Calculated properties

Formula, System, Functional, Remark, Position of the 0/-1 defect level above the bixbyite In2O3 valence band maximum [eV], Transition level below conduction band of bixbyite In2O3 (0/-1) [eV], (0/-1) charge transition level above the VBM of amorphous Al2O3 [eV], E_CBM(a-Al2O3) − ε(0/-1) [eV]
O_i near the a-Al2O3/bixbyite In2O3(001) interface, "0.0 Å into the amorphous Al2O3 from interface 2, bonded to 2 Al + 1 O at charge +2, bonded to 4 In at charge -2", HSE06, one site in one model; one charge is only metastable; its depth differs with its charge; this method missed its lab check, 3.16, -0.55, 2.69, 2.75